{"formula": "BaLaCuMnO6", "sg": "F-43m", "xc": "r2SCAN", "mass density [g/cm^3]": 6.94, "E_coh [eV per atom]": 5.35}